First-principles data

formula, symmetry, method, ε1 at 633 nm, imaginary part of the dielectric constant at a wavelength of 633 nm
Sr2Au3Zn5, #115, r2SCAN, -13, 16
V4AgGaC2, #187, r2SCAN, 0.80, 24